1. Hf3TiTe8, Bi substituting for Te (next to 3 Hf) in a sheet, 1 in 24: r2SCAN+SOC (remark: doubtful: it includes the strain energy of another functional's geometry) substitution energy 1.79 eV
2. D019 WIr3 (P63/mmc), Ru substituting for W, 1 in 6: WC (remark: doubtful: it includes the strain energy of another functional's geometry) substitution energy 1.66 eV
3. D022 TiAl3 (I4/mmm), cobalt-for-aluminum substitution (Co_Al) (site 1 of 2), 1 in 27: AM05 (remark: doubtful: it includes the strain energy of another functional's geometry) substitution energy 1.42 eV
4. Cs2PdHgBr6 (I4/mmm), sulfur-for-bromine substitution (S_Br) (next to 1 Pd), 1 in 24: r2SCAN meta-GGA substitution energy 2.00 eV
5. AlB2-type MgB2 (P6/mmm), yttrium-for-magnesium substitution (Y_Mg), 1 in 8: DFT-LDA (remark: doubtful: it includes the strain energy of another functional's geometry) substitution energy -1.75 eV
6. PtPd5As (P4/mmm), Si substituting for As, 1 in 4: r2SCAN meta-GGA substitution energy -0.93 eV
7. Ba2Mg4Sn3Ge (C222), cadmium-for-magnesium substitution (Cd_Mg) (site 3 of 3), 1 in 12: r2SCAN meta-GGA substitution energy 0.21 eV
8. PbCdSe2 (C2/m), indium-for-lead substitution (In_Pb) (site 1 of 2), 1 in 12: r2SCAN+rVV10 (remark: doubtful: it includes the strain energy of another functional's geometry) substitution energy 0.48 eV